Calculated properties

When a free-standing (011) slab of polar orthorhombic (Pca21) ZrO2 with 8 cation layers (1 adsorbed H2O per face in a 38 Å² cell, negative face given 1 H⁺ taken from the positive face, polar direction c) is calculated with PBEsol on r2SCAN+rVV10 geometries (remark: not checked against measurements; the bare film is only metastable), the reaction energy per cell of the bare film taking up H2O (negative when exothermic) is -4.014 eV.
When an isolated slab with 6 metal-atom layers built from bulk P42/nmc Hf0.5Zr0.5O2 in the (110) orientation (Miller indices referred to a 3.6 × 3.6 × 5.2 Å cell, alternating Hf and Zr planes, 1 H2O adsorbed per 26 Å² cell on each surface) is calculated with r2SCAN+rVV10 (remark: this method missed its lab check; the bare film is only metastable; it may have no barrier to the lower form; only metastable), the integral adsorption energy per H2O, starting from the uncovered film (negative for exothermic uptake) is -2.095 eV.